Calculations on a native S interstitial in HgCu₂SiTe₂S₂ (C2, monoclinic) with the study of a defect (r2SCAN, against HSE06's band edges) yield a defect formation energy at mid-gap under the most favorable growth conditions of 2.05 eV and a midgap interstitial formation energy E_form relative to the elemental phase of 1.05 eV.
With r2SCAN, we obtain for Zr5Hg2In (I4/mmm) a density of 9.26 g/cc, a ΔE vs. competing phases of 8 meV per atom, an E_coh of 4.24 eV atom⁻¹ and an electronic DOS g(EF) of 0.79 per eV per atom.